| Crystal | Symmetry | Case | Method | Result | observed |
|---|---|---|---|---|---|
| B4 C4 Na1 Y1 | I422 | - | HSE06 hybrid DFT | E_form -0.2 eV atom⁻¹ | - |
| Ag1 Fe1 Se2 | Ibam | - | r2SCAN meta-GGA | mass per unit volume 5.67 g cm⁻³; formation energy with respect to competing phases -33 meV atom⁻¹; cohesive energy E_c 3.47 eV atom⁻¹ | - |
| Cd1 S2(100) slab | Pbca | - | r2SCAN+rVV10 | γ_surf 0.5 J m⁻² | - |
| Al1 Co1 Te1 | C2/m | - | r2SCAN+rVV10 | bulk modulus B_0 38 GPa | - |
| Pb2O3 (lead sesquioxide) | R-3 | - | r2SCANh | calculated smallest direct gap 3.28 eV; bandgap calculated with spin–orbit coupling (SOC) 2.82 eV; mass per unit volume 8.50 g cm⁻³; formation energy with respect to competing phases 31 meV atom⁻¹ | Pb2O3 (monoclinic, P21/c): density = 10.05 g/cm³ |
| Be1 Bi18 C1 In4 Zr30 | P-31m | - | r2SCAN meta-GGA | shear elastic modulus 55 GPa; E-modulus 140 GPa | - |
| LiCrSiO4 | P4122 | - | r2SCAN+U | V/N 9 Å^3/atom | - |
| Ni1 Sb3 Y3 | P4/nmm | - | r2SCAN meta-GGA | formation energy with respect to competing phases 49 meV atom⁻¹; total DOS at the Fermi energy 0.20 per eV per atom | - |
| As3 Cs1 Ir2 Ru1 | F222 | - | r2SCAN meta-GGA | shear elastic modulus 24 GPa; E-modulus 61 GPa | - |
| HfS2 (hafnium disulfide) | P6_3mc | - | r2SCAN+D4 | mass per unit volume 5.82 g cm⁻³; formation energy with respect to competing phases -88 meV atom⁻¹ | HfS2 (P-3m1): density = 6.03 g/cm³ |
| Ra4Bi3 | I-43d | - | r2SCAN+rVV10 | E_form -1.0 eV atom⁻¹ | - |
| perovskite-type YRh3B | Pm-3m | neutral boron monovacancy (VB), boron-rich environment | r2SCAN meta-GGA | ΔE_f 1.8 eV | - |